Calculated properties

Within DFT (r2SCAN), strontium yttrium nickel silicide (SrYNi₂Si₄) in Amm2, #38 is found to have a resistivity times mean free path along worst axis of 27.1 ×10⁻¹⁶ Ω m².
Within DFT (r2SCAN), Hf2FeP in P21/m is found to have a resistivity times mean free path along worst axis of 44.7 ×10⁻¹⁶ Ω m².
lithium samarium europium oxide (LiSmEu₂O₄) in Pnma, #62 was studied in DFT (r2SCAN), where its resistivity times mean free path along worst axis equals 642 ×10⁻¹⁶ Ω m² and its spin polarisation of current equals 39 %.
iridium zinc germanide (IrZnGe) in P4/nmm, #129 was studied in DFT (r2SCAN), where its resistivity times mean free path along worst axis equals 17.6 ×10⁻¹⁶ Ω m².